Computed values

- interstitial N at the metastable form of the coincidence interface of Si-terminated NiSi2(111) with N-terminated TiN(111), one solute atom per 0.88 nm², matched at 7:12 surface cells, rotated by 10.9°, TiN strained by -2.8% and -2.8%: r2SCAN (remark: not checked against measurements; an idealized interface, with no sites tried inside the TiN; the clean interface may be only metastable; the conductor would break within itself first; the fracture surfaces are metastable) free-surface segregation energy from an interstitial site in bulk NiSi2 (negative if bound) (solute on the TiN fracture surface) -1.18 eV
- a-In<sub>2</sub>O<sub>3</sub>, O atom (bonded to 3 In; 3.24 Å from the defect) at an O vacancy (charge 0; the missing O was bonded to 4 In; nearest metals In at 1.8 Å, In at 2.2 Å, In at 2.9 Å, In at 3.0 Å and In at 3.1 Å): r2SCAN (remark: not checked against measurements; a learned potential made the glass; it may ionize in a larger cell; includes a lasting rearrangement of the glass; with the core hole its sign may differ) initial-state O 1s binding-energy shift (relative to its element's mean in the defect-free film) -0.09 eV, initial-state O 1s binding-energy shift (relative to the same atom without the defect) -0.23 eV
- (101) surface of α-cristobalite SiO<sub>2</sub> with a single-silanol density of 4.9 nm⁻², etch step (*O)3SiBr + HF(g) → (*O)3SiF + HBr(g) (HF replacing Br), 1.63 nm² slab model: r2SCAN+rVV10 highest occupied level of the slab (before the step, relative to vacuum) -7.97 eV, lowest unoccupied level of the slab (before the step, relative to vacuum) -1.59 eV, change in the cell's outward dipole (at the transition state, from the surface before the step) 0.03 e Å
- otherwise clean Si(001)-2×1, reaction SiH2Cl* → SiH2* + Cl* (decomposition of an adsorbed fragment; the group's Cl moves to a surface Si atom that is three or more bonds from its site, and its Si atom bonds to a surface Si atom that is two bonds from its site) at the two atoms of one dimer (Si-SiH2Cl and Ge-Cl), 2.36 nm² cell: transition-state theory on HSE06-D3(BJ)//r2SCAN+rVV10 (remark: r2SCAN+rVV10 missed its lab check on barriers; a lower path may exist; a state with two lone dangling bonds may have a lower, spin-polarized form) log10 of the rate constant of crossing the barrier in s⁻¹ (400 °C) 7.1, log10 of the rate constant of crossing the barrier in s⁻¹ (600 °C) 8.2, log10 of the rate constant of crossing the barrier in s⁻¹ (800 °C) 8.9, log10 of the rate constant of crossing the barrier in s⁻¹ (1000 °C) 9.3
- otherwise clean 2×1 surface of fully strained Ge<sub>0.875</sub>Sn<sub>0.125</sub>(001) on Ge, in-plane strain −1.9%, reaction Cl* + H* → HCl(g) (recombinative desorption) at the two atoms of one dimer (Ge-Cl and Ge-H), lateral cell area of 2.56 nm²: transition-state theory on HSE06-D3(BJ)//r2SCAN+rVV10 (remark: r2SCAN+rVV10 missed its lab check on barriers; one random arrangement of the alloy; the products lie above the transition state) log10 of the rate constant of crossing the barrier in s⁻¹ (300 °C) -0.6, log10 of the rate constant of crossing the barrier in s⁻¹ (400 °C) 1.4, log10 of the rate constant of crossing the barrier in s⁻¹ (500 °C) 2.9
- a-Ga<sub>2</sub>O<sub>3</sub>, O atom (neighbours Ga at 1.87 Å (which has 4 O), Ga at 1.88 Å (5 O), Ga at 2.02 Å (5 O); 2.95 Å from the defect) at an O vacancy holding one H (charge 0; as H on metal; the missing O was bonded to 3 Ga; nearest metals Ga at 1.9 Å, Ga at 2.0 Å, Ga at 3.0 Å, Ga at 3.0 Å and Ga at 3.0 Å): HSE06 on r2SCAN geometries (remark: a learned potential made the glass; this form is never the stable one in HSE06) net s spin on the atom (in its PAW sphere) 0.006 electrons, net p spin on the atom (in its PAW sphere) 0.055 electrons
- H-terminated Si(110) (one H per surface Si atom), etch step (*Si)(*SiH)2SiH + H2O(g) → (*SiH)2SiH(OH) + *SiH (H2O breaking the Si-Si back bond), 1.25 nm² slab model: HSE06-D3(BJ)//r2SCAN+rVV10 (remark: its k-points omit Γ, so the gap may be too wide) calculated gap of the thin slab with its surface states (before the step) 2.51 eV, highest occupied level of the slab (before the step, relative to vacuum) -5.54 eV, lowest unoccupied level of the slab (before the step, relative to vacuum) -3.03 eV, calculated gap of the thin slab with its surface states (at the transition state) 2.36 eV, calculated gap of the thin slab with its surface states (with the products adsorbed) 2.55 eV
- Cu substituting for Al at the coincidence interface of Al-terminated θ-CuAl2(001) with O-terminated α-quartz SiO2(0001), substituting on the most open Al site, one antisite atom per 1.08 nm², matched at 3:5 surface cells, rotated by 15°, SiO2 strained by 3.5% and -0.4%: r2SCAN (remark: not checked against measurements; an idealized interface, with no sites tried inside the SiO2; the partner has distorted; a lower structure may exist) segregation energy from a substitutional site in bulk CuAl2 (negative if bound) 0.10 eV
- freestanding (112)-oriented tetragonal HfO<sub>2</sub> (P42/nmc) thin film with a thickness of 8 cation layers, HF adsorbed on both surfaces at 1 per 36 Å² each, indexed to lattice parameters 3.6, 3.6 and 5.2 Å: r2SCAN on r2SCAN+rVV10 geometries (remark: not checked against measurements; it may have no barrier to the lower form; only metastable) surface energy (mean of both faces, relative to the crystal and free HF at 0 K) 0.5 J/m2, energy relative to the bulk monoclinic (P21/c) phase and free HF at 0 K 275.2 meV per cation, energy change from the bare film (per HF taken up, negative if favorable) -3.141 eV
- amorphous In-Zn-O with In:Zn = 1:1, O atom (bonded to 3 In and 1 Zn; to 2 In and 2 Zn without the defect; 3.58 Å from the defect) at an O vacancy holding one H (charge +1; as H on metal; the missing O was bonded to 3 In and 1 Zn; nearest metals In at 2.0 Å, In at 2.3 Å, In at 2.5 Å, Zn at 2.6 Å and Zn at 2.6 Å): r2SCAN (remark: such values missed their lab check; a learned potential made the glass) quadrupole coupling C_Q of ¹⁷O -1.21 MHz, field-gradient asymmetry η 0.85
- NH<sub>3</sub>* ⟶ NH<sub>2</sub>* + H* at the Si-terminated (011) facet of IrSi (lattice constants b < a < c): rev-vdW-DF2 (remark: this method missed its lab check) activation barrier from the adsorbed reactant 0.73 eV, energy of the transition state relative to the gas-phase reactant -0.53 eV
- anatase titanium(IV) oxide [I4<sub>1</sub>/amd, tetragonal], yttrium on the titanium site (YTi), charge-state-specific ground-state geometry: HSE06 (remark: not checked against measurements) change in formation energy at a hydrostatic volume change of -1.5% (charge -1, Fermi level at the valence band top) 294 meV, change in formation energy at -2% biaxial strain in the (001) plane (charge -1, Fermi level at the valence band top) 386 meV, change in formation energy at -1% strain under uniaxial stress along [100] (charge -1, Fermi level at the valence band top) 79 meV
- neutral loss of CO on electron ionization of gaseous MoBr(CO)<sub>2</sub> (products: MoBr(CO)⁺ + CO + 2 e⁻): r2SCAN-D4//ωB97X-D3(BJ) (remark: not checked against measurements; a ground state's spin is unsure) thermochemical threshold energy at 0 K 9.62 eV
- bare Mo(110), MoCl5 adsorbed on a full inhibitor layer of N,N-dimethylaniline (bound by PhNMe2 → C8H10N* + ½ H2; 2.0 per nm²), 1.54 nm² cell: optB88-vdW//r2SCAN+rVV10 (remark: not checked against measurements) molecular adsorption energy (negative if bound) -2.56 eV
- a-MoO<sub>3</sub> surface (4.1 OH nm⁻²) representing the native oxide of molybdenum, reaction [C4H9O3P]H* + HfCl4 → [C4H9O3P]HfCl3* + HCl at a full inhibitor layer of butylphosphonic acid (bound by BuPO3H2 + OH* → PC4H10O3* + H2O; 3.4 per nm²), slab cell with a surface area of 1.46 nm²: optB88-vdW//r2SCAN+rVV10 (remark: not checked against measurements; a structure isn't fully relaxed; from a constrained structure, not a true saddle; one patch of a glass that a learned potential made) activation barrier (from the adsorbed state) 0.26 eV
- gaseous Ni(OAc)⁻, triplet, anion of: (acetato)nickel: B2GP-PLYP-D3(BJ)//ωB97X-D3(BJ) (remark: the singlet is spin-contaminated, so the true gap is probably about twice this; a ground state's spin is unsure) electronic energy of the singlet relative to the triplet 0.14 eV
- amorphous multicomponent oxide with In, Ga and Zn cations in a mole ratio of 2:1:1, O atom (bonded to 2 In and 1 Ga; 2.76 Å from the defect) at an O vacancy (charge 0; the missing O was bonded to 3 In and 1 Zn; nearest metals Zn at 1.8 Å, In at 1.9 Å, In at 2.1 Å, In at 2.2 Å and In at 3.6 Å): r2SCAN (remark: not checked against measurements; a learned potential made the glass; includes a lasting rearrangement of the glass; with the core hole its sign may differ) initial-state O 1s binding-energy shift (relative to its element's mean in the defect-free film) -0.12 eV, initial-state O 1s binding-energy shift (relative to the same atom without the defect) 0.06 eV
- gaseous ZnCl2 in the saturated vapor over solid ZnCl2, framework structure, space group P21/c, 12 formula units per primitive cell: PBE0-D4//rev-vdW-DF2 (remark: the same calculation in rev-vdW-DF2 missed its lab check on differences between like compounds; melting and decomposition are ignored) mole fraction (at the temperature where the vapor pressure is 1 Torr) 0.99
- surface reaction Ru(CH<sub>2</sub>CHCH<sub>2</sub>)<sub>2</sub>(ads) + H(ads) → Ru(CH<sub>2</sub>CHCH<sub>2</sub>)(ads) + CH<sub>3</sub>CHCH<sub>2</sub>(ads) on Ru(0001): rev-vdW-DF2 (remark: this method puts whole depositions too far uphill) reaction energy (each species adsorbed separately) 0.26 eV
- isolated neutral Sc–Ti atom pair, zero of energy at infinitely separated atoms, lowest electronic state obtained: scalar-relativistic CCSD(T) (remark: not checked against measurements) interaction energy (0.3 Å apart) 3655.1 eV, interaction energy (0.35 Å apart) 2475.0 eV, interaction energy (0.4 Å apart) 1725.0 eV, interaction energy (0.45 Å apart) 1242.8 eV, interaction energy (0.5 Å apart) 924.7 eV, interaction energy (0.6 Å apart) 540.6 eV
- gas-phase reaction SiH3(vinyl) → SiH3 + vinyl: ωB97M-V//PBE0-D3(BJ) (remark: not checked against measurements) bond dissociation enthalpy at 298 K 406.0 kJ/mol, Gibbs energy of reaction at 298 K and 1 bar 357 kJ/mol, Gibbs energy of reaction at 500 K and 1 bar 323 kJ/mol, Gibbs energy of reaction at 700 K and 1 bar 290 kJ/mol
- Al on Si's site in a stack of amorphous SiO2 between Mo(110) electrodes with 1.8 more O per nm², 6.6 Å from the electrode's outer plane at interface 1, in the amorphous SiO2, at a site bonded to 4 O, 8.9×10¹³ per cm²: r2SCAN (remark: one site in one model) charge state at the electrode's Fermi level -1 e, number of Bader electrons that the electrode gains from the defect -0.40, Bader charge of the Al atom 2.61 e, length of the Al atom's shortest bond, to O 1.74 Å
- LuAlB<sub>4</sub> (lutetium aluminum boride) [Cmmm, orthorhombic], crystal structure from r2SCAN, cell edges c, a, b in order of increasing length: PBEsol mean Fermi velocity 7.98 ×10⁵ m/s
- Cl⁻ + MoOBr⁺ ion-pair channel of gas-phase MoOClBr under electron impact: B2GP-PLYP-D3(BJ)//ωB97X-D3(BJ) (remark: not checked against measurements) thermochemical threshold energy at 0 K 9.03 eV
- reaction Sr(OH)<sub>2</sub>(g) + e⁻ → Sr(OH)⁺(g) + OH⁻(g) + e⁻: B2GP-PLYP-D3(BJ)//ωB97X-D3(BJ) (remark: not checked against measurements) thermochemical threshold energy at 0 K 7.78 eV
- gas-phase electron-impact dissociative ionization NiBr + e⁻ → Ni⁺ + Br + 2e⁻: B2GP-PLYP-D3(BJ)//ωB97X-D3(BJ) (remark: not checked against measurements; includes a large, rough spin-orbit shift) thermochemical threshold energy at 0 K 11.03 eV
- isolated neutral Ar–Nb atom pair, lowest-energy state found, zero impact parameter, as a function of c.m. collision energy: scalar-relativistic Hartree-Fock (remark: not checked against measurements) distance of closest approach (at 1000 eV) 0.554 Å, distance of closest approach (at 3000 eV) 0.379 Å
- unsupported (010) nanosheet comprising 6 cationic layers of m-ZrO<sub>2</sub> (P21/c), surface loading of 2 H<sub>2</sub>O for every 27 Å² of each face: r2SCAN+rVV10 (remark: this method missed its lab check) surface energy (mean of both faces, relative to the crystal and free H2O at 0 K) -0.1 J/m2, energy change from the bare film (per H2O taken up, negative if favorable) -1.458 eV
- amorphous multicomponent oxide with In, Ga and Zn cations in a mole ratio of 3:1:1, In atom (neighbours O at 2.09, 2.14, 2.16, 2.19 and 2.25 Å; nearest metal In at 3.24 Å; 4.52 Å from the defect) at an O vacancy (charge +1; the missing O was bonded to 1 In and 3 Zn; nearest metals In at 2.1 Å, Zn at 2.2 Å, Zn at 2.5 Å, Zn at 2.7 Å and Zn at 3.3 Å): LAK on r2SCAN geometries (remark: not checked against measurements; a learned potential made the glass; it may ionize in a larger cell; the isotropic part lacks core polarization; this form is never the stable one in HSE06) isotropic ¹¹⁵In hyperfine coupling 146 MHz, principal ¹¹⁵In hyperfine value (smallest in size) 145 MHz, principal ¹¹⁵In hyperfine value (middle in size) 145 MHz, principal ¹¹⁵In hyperfine value (largest in size) 149 MHz
- the gas-phase reaction Ge(NMe2)4 + H2O → Ge(NMe2)3(OH) + HNMe2: transition-state theory on PBE0-D3(BJ) (remark: not checked against measurements; the barrier from the reactants' complex may be much higher) log10 of the rate per molecule in s⁻¹ under 100 Pa of the co-reactant (200 °C) -4.9, log10 of the rate per molecule in s⁻¹ under 100 Pa of the co-reactant (300 °C) -3.6, log10 of the rate per molecule in s⁻¹ under 100 Pa of the co-reactant (400 °C) -2.6
- reaction Zr(OH)<sub>3</sub>(g) + e⁻ → Zr(OH)<sub>2</sub>(g) + OH⁻(g): PBE0-D3(BJ)//ωB97X-D3(BJ) (remark: not checked against measurements; a ground state's spin is unsure) thermochemical threshold energy at 0 K 3.97 eV
- ordered Hf<sub>0.5</sub>Zr<sub>0.5</sub>O<sub>2</sub> [Pc, monoclinic], zirconium vacancy (VZr), overall spin moment 0 μB when the defect charge is -2, 1 μB when it is -3, metastable arrangement when it is -2: HISS (remark: a lower electronic state was found; one charge is never the lowest (negative U); one vibration describes it poorly; the host also self-traps holes; from an extrapolated curve; such barriers missed their lab check, and real ones can be far lower) Marcus capture barrier (hole capture at charge -3) 0.22 eV